{"formula": "third transition state in the aqueous cleavage of the Si-O bond of SiF3-OGa(OH)2(H2O) (a cluster model of a silicate of Ga) by HF2⁻", "case": "3 further explicit waters, etchant at 1 mol/L, associative path; at this point: Si-F forms and H transfer", "xc": "ωB97M-V/SMD//B3LYP-D4", "Si(central)–O(leaving) Wiberg index": 0.57, "IAO partial charge of the central Si [e]": 2.06, "net atomic charge of the leaving O from IAO population analysis [e]": -0.84, "Si-F Wiberg bond order (forming bond)": 0.06}
{"formula": "In2O3 in the amorphous state", "case": "O atom (bonded to 4 In; 3.54 Å from the defect) at interstitial H (charge +1; as a hydroxyl; nearest metals In at 2.5 Å, In at 2.6 Å, In at 2.7 Å, In at 2.8 Å and In at 3.0 Å)", "xc": "LAK on r2SCAN geometries", "remark": "such values missed their lab check; a learned potential made the glass", "¹⁷O quadrupole coupling C_Q (eQV_zz/h) [MHz]": -1.60}
{"formula": "alpha-GaN", "case": "vacancy-tin pair (V_Ga–Sn_Ga), charge 0, spin 1, about Cs symmetry, nucleus: Ga with 4 N at 1.92 to 1.96 Å, 1.92 Å from the atom with the most spin, mean of 2 alike", "xc": "DD-PBE0 on HSE06 geometries", "remark": "the isotropic part lacks core polarization", "gallium-69 contact hyperfine constant [MHz]": -49.5, "b(⁶⁹Ga) (axial hf term, A∥ = a + 2b) [MHz]": 0.42}
{"formula": "clean InN(10-10)", "case": "reaction N2H4(g) → NH2* + NH2* (dissociative adsorption; NH2 goes to the N atom and NH2 to the In atom) at two top atoms that face each other across a trough (bare In and bare N), 1.61 nm² cell", "xc": "rev-vdW-DF2//r2SCAN+rVV10", "remark": "not checked against measurements", "binding energy before reaction (negative if bound) [eV]": -1.74, "reaction energy relative to the separated reactants [eV]": -1.82}
{"formula": "polar orthorhombic (Pca21) HfO2 with La on 6.25% of the cation sites and V on 6.25% of the cation sites", "case": "no applied stress, one quasirandom Hf28La2V2O64 supercell, single-domain homogeneous reversal, Pbcm-mediated, O crossing from one side of the cation planes to the other", "xc": "r²SCAN", "remark": "the same calculation in r2SCAN+rVV10 missed its lab check; real films switch at far lower fields", "homogeneous-switching coercive field from the path's steepest slope, forward [MV/cm]": 15.2, "intrinsic Ec from the steepest slope of the path (backward) [MV/cm]": 10.4}
{"formula": "Co(0001) surface, no adsorbates or surface termination groups", "case": "reaction SiHMe3 → SiMe3* + H* (dissociative adsorption), slab model with a 0.84 nm² lateral cell", "xc": "r2SCAN+rVV10", "remark": "not checked against measurements", "reaction energy relative to the separated reactants [eV]": -1.55, "E_rxn at the most stable site found (product vs. separated reactants) [eV]": -1.63}
{"formula": "the reaction SiI3CH3* → CH3* + SiI3* on Sc/Si-terminated ScSi(010) (axes c < a < b)", "xc": "harmonic transition-state theory on r2SCAN+rVV10//rev-vdW-DF2", "remark": "the same calculation in rev-vdW-DF2 missed its lab check on barriers; it probably has a faster way to split; only an estimate, as no saddle converged; a reactant or product has no intact minimum", "log10 kb (s⁻¹ per site, unit coverages) at 300 °C": -5.7}
{"formula": "Pd diffusion in bulk hcp Ru", "xc": "r²SCAN", "remark": "this method missed its lab check", "energy difference between substitutional Pd and the most stable state of Pd there [eV]": 0.00, "excess energy of the Pd_Ru–V_Ru defect complex over the most favorable Pd state there [eV]": 2.60}
{"formula": "luzonite Ga0.75Al0.25As", "case": "tantalum on the gallium site (Ta_Ga), chemically ordered alloy, elemental reservoirs (Δμi = 0 for all species)", "xc": "rev-vdW-DF2 with HSE06 band edges", "remark": "not checked against measurements", "ΔHf (EF = E_VBM + Eg/2) [eV]": 2.67, "energetically most favorable charge state, Fermi level halfway between VBM and CBM [e]": 1}
{"formula": "zinc-blende ZnS", "case": "phosphorus on the sulfur site (P_S), spin-polarized, total moment 1 μB at charge state 0 and 0 μB at charge state -1", "xc": "HSE", "generalized coordinate change ΔQ, charge states 0/-1 [amu^½ Å]": 2.49, "maximum atomic displacement between charge states 0 and -1 [Å]": 0.17}
{"formula": "O_i near the a-HfO2/a-SiO2 interface", "case": "on the a-HfO2 side, 5.3 Å from interface 1, bonds: 2 O at charge +2, 3 Hf at charge -2", "xc": "HSE", "remark": "one site in one model; a metastable level; the defect moves or rebonds away from this site; this method missed its lab check; includes rebonding", "vertical charge transition level above the VBM of amorphous HfO2 (charge -1 → -2) [eV]": 3.17, "E_relax after vertical transition (-1 → -2) [eV]": 1.90, "vertical charge transition level above the VBM of amorphous HfO2 (charge -2 → -1) [eV]": 0.04, "E_relax after vertical transition (-2 → -1) [eV]": 1.23, "offset ΔQ of the potential energy minima in the configuration coordinate diagram, -1/-2 [amu^½ Å]": 9.4}
{"formula": "4H-SiC", "sg": "P63mc", "case": "Ca on Si's site, 4H polytype, charge -1, spin 1/2, on the quasi-cubic site of Si, about Cs symmetry, nucleus: Si with 4 C at 1.85 to 1.89 Å, 4.44 Å from the atom with the most spin, mean of 2 alike", "xc": "HSE", "remark": "rough, as it's sensitive to the k-mesh; the isotropic part lacks core polarization", "smallest-magnitude principal value of the ²⁹Si hyperfine tensor [MHz]": -0.32, "²⁹Si A-tensor principal component of second-largest magnitude [MHz]": -0.49, "²⁹Si principal hyperfine coupling constant of largest magnitude [MHz]": -7.97}
{"formula": "amorphous mixed oxide of indium, gallium and zinc in the atomic proportions 2:1:2", "case": "O atom (bonded to 2 In and 1 Zn at 1.92 to 2.07 Å), undefected host, quenched structure no. 7", "xc": "r²SCAN", "remark": "such values missed their lab check; a learned potential made the glass", "¹⁷O quadrupole coupling C_Q (eQV_zz/h) [MHz]": 5.57, "EFG asymmetry parameter η": 0.19}
{"formula": "monoclinic (P21/c) HfO2 with Eu on 18.8% of the cation sites and compensating vacancies on 4.69% of the O sites", "case": "stress-free, one quasi-random Hf26Eu6O61 cell", "xc": "LDA", "remark": "not checked against measurements", "mean electronic dielectric constant": 4.82}
{"formula": "extra Ag atom in amorphous SiOₓ with x = 1.5", "case": "q = 0, mean over supercells", "xc": "r²SCAN", "remark": "the glass is a bond-switching model", "transition-state total magnetic moment for migration [μB]": 1, "d_min(Ag–X), X = any atom, migration saddle point [Å]": 2.51, "host strain energy at the saddle point of the hop [eV]": 0.90}
{"formula": "clean (2 × 1) Si(001) surface", "case": "band of the Ge-B stretch of BH2 bonded to two Ge (the higher in wavenumber of 2 such; one mode per cell) at the reacting site after the step BH3(g) → BH2* + H* (at the two atoms of one dimer (bare Ge and bare Ge)), computational cell 2.4 nm² in area", "xc": "GGA-PBEsol", "remark": "not checked against measurements; the product may have lower forms; rough, from few k-points", "in-plane IR intensity per cell (x + y) [km/mol]": 30}
{"formula": "hydroxyl-covered wurtzite-type ZnO(0001) bearing 5.6 bridge-bonded OH groups per square nanometer", "case": "C atom (in C4H10In; bonded to 2 H, C and In; one of 2 alike) of the adsorbed product of the step O-H* + InEt3 → O-InEt2* + C2H6, surface coverage 0.92 nm⁻²", "xc": "r2SCAN+rVV10", "remark": "the slab has an unscreened polarization field; the product may have lower forms", "carbon–hydrogen bond length [Å]": 1.09, "d(C–C) [Å]": 1.53, "carbon–indium bond length [Å]": 2.18, "perpendicular height above the outermost heavy atom of the adsorbate-free substrate [Å]": 2.7}
{"formula": "gas-phase metathesis of RuF5 with SiH3N(CH3)2 to form Ru(N(CH3)2)F4 and SiH3F", "xc": "r2SCAN-D4 on a saddle from the learned potential OrbMol-v2", "remark": "not checked against measurements; DFT didn't confirm this saddle", "electronic energy of the doublet transition state relative to the separated reactants [kJ/mol]": -75.8}
{"formula": "ordered Hf0.5Zr0.5O2", "sg": "Pc", "case": "fluorine-aluminum pair (F_O–Al_Zr), ordered alloy, ground-state structure in each charge state", "xc": "r²SCAN", "remark": "the supercell may bias an open shell's anisotropy; not checked against measurements", "strain derivative of the defect formation energy, dE_f/dε, for biaxial tension in the (001) plane, q = -1, EF at the VBM [meV/%]": 28, "strain derivative of the defect formation energy under uniaxial tension along [100], charge state -1, Fermi level at the VBM [meV/%]": 10}
{"formula": "amorphous In-Ga-Zn oxide (In:Ga:Zn = 3:2:1)", "case": "O atom (bonded to 1 In and 2 Ga; 2.62 Å from the defect) at an O vacancy holding one H (charge -1; as H on metal; the missing O was bonded to 2 In and 2 Ga; nearest metals Ga at 1.7 Å, Ga at 1.9 Å, In at 2.9 Å, In at 3.4 Å and In at 3.4 Å)", "xc": "HSE06 on r2SCAN geometries", "remark": "such values missed their lab check; a learned potential made the glass; it may ionize in a larger cell; metals trap two of the electrons, and in HSE06 such forms are almost never as stable as charge +1; includes a lasting rearrangement of the glass", "¹⁷O quadrupole coupling C_Q (eQV_zz/h) [MHz]": 6.12}
{"formula": "hydroxylated m-HfO2(001) with 7.6 bridging OH/nm²", "case": "band of the antisymmetric Hf-O stretch of OH bonded to three Hf (mixed with the antisymmetric Hf-O stretch of OH bonded to two Hf; one mode per cell) at the reacting site after the step O-H* + HfCl4 → O-HfCl3* + HCl, computational cell 1.1 nm² in area", "xc": "rev-vdW-DF2", "remark": "the product may have lower forms", "average length of the bonds undergoing the stretching vibration [Å]": 2.232}
{"formula": "reaction Cu(iPr-amd)* → Cu(CH3CH(CH2)NC(CH3)NCH(CH3)CH3)* + H* on Al-terminated θ-CuAl2(001) precovered with 1.1 iPr-amd per nm²", "case": "1.83 nm² cell, iPr-amd: N,N'-diisopropylacetamidinate", "xc": "harmonic transition-state theory on r2SCAN+rVV10//rev-vdW-DF2", "remark": "the same calculation in rev-vdW-DF2 missed its lab check on clean surfaces' barriers; may be too fast, as any rise to the separated fragments isn't counted", "200 °C forward rate constant, log10(k/s⁻¹)": -3.5, "300 °C forward rate constant, log10(k/s⁻¹)": -0.8, "400 °C forward rate constant, log10(k/s⁻¹)": 1.2, "log10 of the probability of reaction per impinging gas molecule at 300 °C, provided the layer does not block it": 0.0}
{"formula": "gaseous PtCp2⁻", "case": "doublet, rearranged, anion of: bis(cyclopentadienyl)platinum", "xc": "ωB97X-D3(BJ)", "zero-point energy [eV]": 4.461}
{"formula": "bare hexagonal La2O3(0001)", "case": "F atom (bonded to 3 La of the surface; F-surface La 2.45 to 2.60 Å; one of 2 alike) of reacted NF3 (split into NO (with O from the slab, on La and O) and 3 × F (on La)), coverage 0.83 per nm²", "xc": "HSE06 ΔSCF on r2SCAN+rVV10 geometries", "remark": "not checked against measurements; other products may be lower; a little less sure, as it converged slowly", "F 1s XPS chemical shift referenced to the F atom bonded to N in the free NF3 molecule [eV]": -6.82}